Calculated properties

We ran WC on a freestanding sheet of Pt₃TaS₈ (remark: doubtful: it includes the strain energy of another functional's geometry) and found that its enthalpy of formation is -0.47 eV per atom.
When Ge₄SSeTe₂ (No. 25) is calculated with PBE, the density ρ is 5.453 g/cc, the average nearest-neighbor distance is 2.696 angstrom, the a is 4.027 angstrom, the b-axis lattice constant is 5.853 angstrom, the unit cell dimension c is 8.487 angstrom and the average nearest-neighbor distance around Ge (CN = 6) is 2.940 angstrom.
We ran PBEsol on a thin (101̄0)-oriented layer of MoTiN₂ (~7 Å thick, outermost N replaced by P) and found that its density of states within about 0.2 eV of the Fermi energy is 0.650 states/eV per atom.
When the (11-20) surface of geikielite (MgTiO3) (R-3) (5.1 Å film) is calculated with PBE, the electron affinity is 3.62 eV.
We ran PBE on the (100) surface plane of tetragonal diplatinum silicide (d_slab = 9.8 Å) and found that its density of states within about 0.2 eV of the Fermi energy is 0.420 states/eV per atom.
We ran PBEsol on the (001) surface plane of ZrTiO₄ (zirconium titanate) (No. 12) (d_slab = 19.4 Å) and found that its E_surf is 1.21 J m⁻².
When a freestanding sheet of Cr₂Cl₃Br₃ is calculated with LDA, the hole effective mass (harmonic mean over directions) is 3.070 m0 and the largest local magnetic moment (spin contribution) is 3.117 μB.
When the (010) surface plane of PtPdTe₂ (No. 11) (d_slab = 8.0 Å) is calculated with PBEsol, the work function φ is 4.64 eV.
We ran r2SCAN on neutral V_C (next to 1 Hf, 2 Nb and 3 Ta) in NbTa₂HfC₄ (No. 12) (calculated in a cell of 32 atoms) and found that its average nearest-neighbor outward relaxation at the defect site is 0.097 angstrom and its greatest distance moved by any host atom is 0.118 angstrom.
We ran r2SCAN on the (110) surface plane of Cu₂AgNi (No. 99) (d_slab = 3.8 Å) and found that its work function φ is 4.74 eV.
We ran PBE+rVV10L on a neutral Hf-on-W antisite (next to 6 Hf and 6 W) in Hf9W4S (P63/mmc) (28-atom cell, from the pure elements) (remark: doubtful: it includes the strain energy of another functional's geometry) and found that its formation enthalpy is 1.03 eV.
When GaInSc₆N₈ (No. 71) is calculated with HSE06, the theoretical band gap E_g is 1.68 eV.
When a neutral Pb-on-Ca antisite in CaPbTi2O6 (P4mm) (40-atom cell) is calculated with MS2, the theoretical largest energy gap near the Fermi level is 2.223 eV and the theoretical gap between the highest occupied and lowest unoccupied levels is 2.223 eV.
When GeSiC₂ (No. 160) is calculated with PBEsol, the cell volume per atom is 11.2 Å³ per atom.
When the (110) surface plane of PdPtFe₂ (No. 47) (d_slab = 4.3 Å) is calculated with PBEsol, the work function φ is 4.98 eV.
When ZrTiSi2 (Pmc21) is calculated with PBE, the density of states within about 0.2 eV of the Fermi energy is 0.292 states/eV per atom.